Calculated properties

According to r2SCAN-D4//ωB97X-D3(BJ), the gas-phase ligand-exchange reaction MoF6 + BH3 → MoHF5 + BH2F (remark: not checked against measurements) has a heat of reaction ΔH at 298 K of -10.4 kJ mol⁻¹.
At the ωB97M-V//ωB97X-D3(BJ) level, the gas-phase reaction Hf(CH3)2Cp2 + Si(OH)(OSiH3)3 → Hf(OSi(OSiH3)3)(CH3)2Cp + CpH (second reactant: a molecular model of a lone silanol; surface modeled: silica) (remark: not checked against measurements) shows a heat of reaction ΔH at 298 K of -16.0 kJ mol⁻¹, a Gibbs free energy change for the reaction at 100 °C and 1 bar of -15.4 kJ mol⁻¹, a Gibbs free energy change for the reaction at 200 °C and 1 bar of -14.2 kJ mol⁻¹, a Gibbs free energy change for the reaction at 300 °C and 1 bar of -12.8 kJ mol⁻¹ and a Gibbs free energy change for the reaction at 400 °C and 1 bar of -11.2 kJ mol⁻¹.
According to ωB97M(2)//PBE0-D3(BJ), the gas-phase reaction Ti(C5Me5)(OMe)3 + H2 → TiH(OMe)3 + C5Me5H (remark: not checked against measurements) has a heat of reaction at 298 K (ΔH, negative if exothermic) of 157.7 kJ mol⁻¹.
According to ωB97M(2)//PBE0-D3(BJ), the gas-phase reaction WH6 + H2O → WH5(OH) + H2 (remark: not checked against measurements) has a heat of reaction at 298 K (ΔH, negative if exothermic) of -149.3 kJ mol⁻¹.
According to ωB97M-V//ωB97X-D3(BJ), the gas-phase abstraction MoHCp(CO)3 + H → MoCp(CO)3 + H2 (remark: this method missed its lab check on transition metals' reaction enthalpies) has a heat of reaction ΔH at 298 K of -147.1 kJ mol⁻¹, a Gibbs free energy change for the reaction at 100 °C and 1 bar of -158.6 kJ mol⁻¹, a Gibbs free energy change for the reaction at 200 °C and 1 bar of -161.4 kJ mol⁻¹, a Gibbs free energy change for the reaction at 300 °C and 1 bar of -164.1 kJ mol⁻¹ and a Gibbs free energy change for the reaction at 400 °C and 1 bar of -166.7 kJ mol⁻¹.
At the r2SCAN-D4//ωB97X-D3(BJ) level, the gas-phase ligand exchange SiH2Cl2 + SiH2I2 → SiHCl2I + SiH3I (remark: not checked against measurements) shows a heat of reaction ΔH at 298 K of 0.6 kJ mol⁻¹.
According to ωB97M(2)//PBE0-D3(BJ), the gas-phase reaction V(NEtMe)4 → V(NHMe)(NEtMe)3 + C2H4 (remark: not checked against measurements) has a heat of reaction at 298 K (ΔH, negative if exothermic) of 89.9 kJ mol⁻¹.
At the PBE0-D3(BJ) level, the gas-phase reaction AlH3(NMe3) + NH3 → AlH2(NH2)(NMe3) + H2 (remark: not checked against measurements) shows a heat of reaction at 298 K (ΔH, negative if exothermic) of -61.0 kJ mol⁻¹ and an entropy of reaction at 298 K and 1 bar of -21 J/(mol K).
At the PBE0-D3(BJ)//ωB97X-D3(BJ) level, the gas-phase oxidative addition Rh(C2H4)(acac) + NH3 → RhH(C2H4)(acac)(NH2) (acac: acetylacetonate) (remark: the same calculation in ωB97M-V missed its lab check on transition metals' reaction enthalpies) shows a heat of reaction ΔH at 298 K of -21.8 kJ mol⁻¹.
According to RPBE//PBE0-D3(BJ), the gas-phase reaction AlH2F → AlHF + H (remark: not checked against measurements) has a ΔH_rxn at 298 K of 322.2 kJ mol⁻¹.
According to r2SCAN-D4//ωB97X-D3(BJ), the gas-phase protolysis RuCp2 + CH3OH → Ru(CH3O)Cp + CpH (remark: the same calculation in ωB97M-V missed its lab check on transition metals' reaction enthalpies) has a heat of reaction ΔH at 298 K of 237.6 kJ mol⁻¹.
According to PBE0-D3(BJ)//ωB97X-D3(BJ), the gas-phase protolysis Ir(EtCp)(chd) + HI → Ir(chd)I + EtCpH (EtCpH: 1-ethylcyclopentadiene, chd: 1,3-cyclohexadiene) (remark: the same calculation in ωB97M-V missed its lab check on transition metals' reaction enthalpies) has a heat of reaction ΔH at 298 K of 77.9 kJ mol⁻¹.